Computed values

- tetragonal Li2InSbSe4 (I-4m2, No. 119): MS-B86bl (remark: doubtful: the cell and its end members may not have kept one structure) energy of mixing from LiInSe2 and LiSbSe2 in the I41/amd structure 5.311 meV/atom